First-principles data

At the rVV10 level, WMo3Se2Te6 (Imm2) (+2.25% shear, axes [001] and [100]) (remark: doubtful) shows a hole effective mass (harmonic mean over directions) of 1.335 mₑ.